1. BiGa2S4 (bismuth gallium sulfide) (space group P4/nnc): DD-r²SCANH with spin-orbit coupling excess of the least direct gap over the band gap by DD-r2SCANH 0.24 eV
2. spinel Lu2CdS4: DD-r²SCANH with spin-orbit coupling excess of the least direct gap over the band gap by DD-r2SCANH 0.00 eV